Calculations on HfZrSi2Se8 in I-4 with WC (remark: doubtful: it includes the strain energy of another functional's geometry) yield a mixing enthalpy with respect to I41/a ZrSiSe4 and I41/a HfSiSe4 of 0.446 meV per atom.
With LDA, we obtain for Ag4CuIn in P4/mmm a DOS near E_F (about ±0.2 eV) of 0.288 states/eV per atom.
Calculations on SrCaAuZn in Amm2 with r²SCAN yield a lattice constant a of 4.456 Å, a lattice parameter b of 4.392 Å, a cell length c of 11.48 Å, a ρ_calc of 5.767 g/cm³, a nearest-neighbor distance averaged over all atoms of 2.949 Å and a closest atom–atom distance of 2.669 Å.
With GGA-PBEsol, we obtain for Na_Ga in delafossite CuGaO2 in R-3m (7.69% Na) a net spin magnetisation per cell of 2 Bohr magnetons and a highest spin magnetic moment among all atomic sites of 0.144 Bohr magnetons.